optB88-vdW//r2SCAN+rVV10 gives the reaction [C6H6N]* + Ru(tmm)(CO)3 → [C6H6N]Ru(tmm)(CO)2* + CO (Ru(tmm)(CO)3 = tricarbonyl(trimethylenemethane)ruthenium) at a full inhibitor layer of aniline (bound by aniline → C6H6N* + H*; 1.4 per nm²), less one molecule per cell, on dehydrated surface of amorphous SiO2 bearing strained, exposed Si centers and 1.4 free OH groups per square nanometer (1.45 nm² surface unit cell) (remark: not checked against measurements; an unconfirmed saddle; one patch of a glass that a learned potential made; the slab has a lower form) a transition-state level, with the zero of energy at the separated reactants of 1.23 eV and an ETS − EIS, with the adsorbed state as initial state (IS) of 2.07 eV.